aluminum-containing Σ = 3 (112)[1-10] symmetrical tilt boundary in face-centred cubic Cu, 1.6 solute atoms per nm² / RPBE (remark: the same calculation in r2SCAN missed its lab check) / energy change on moving the solute from its most stable bulk Cu site to the most stable segregation site (negative if bound): -0.05 eV